When a dangling bond on Si bonded to two O and one Ge, near the interface between SiO2 and the underlying Ge(001) (1.1 Å into the amorphous SiO2 from interface 2, total charge 0, reaction: Si• + HCl → Si-Cl + H) is calculated with HISS (remark: one path at one site in one model; not checked against measurements), the formation energy of the initial state from the neutral dangling bond and gas-phase HCl is 0.63 eV, the relative energy of the transition state (zero: separated neutral dangling bond and HCl gas molecule) is 0.89 eV and the reaction energy for infinitely separated reactants and products is 0.08 eV.
We ran LC-ωPBE on a Si dangling bond (backed by two Si and one O) near the interface of Al2O3 on Si(001) (0.6 Å into the Si from interface 2, the lower (001) face of Si against Al2O3, total charge 0, reaction: Si• + HCl → Si-Cl + H) (remark: one path at one site in one model; the released atom ends up bonded, not free; an end point may not be fully relaxed; not checked against measurements) and found that its formation energy of the initial state from the neutral dangling bond and gas-phase HCl is 1.01 eV and its final-state energy, E_FS, with the bare neutral dangling bond and HCl in the gas phase as the energy zero is -0.37 eV.